At the rev-vdW-DF2 level, the band of the bend of SiH bonded to three Si (8 modes per cell) at the reacting site after the step Si-H* + Hf(NEtMe)4 → Si-Hf(NEtMe)3* + HNEtMe on hydrogen-terminated silicon (111) with one hydrogen atom on every surface atom (in-plane cell area of 1.2 nm²) (remark: not checked against measurements; the product may have lower forms) shows an infrared band strength per cell for out-of-plane polarisation of 0.1 km/mol.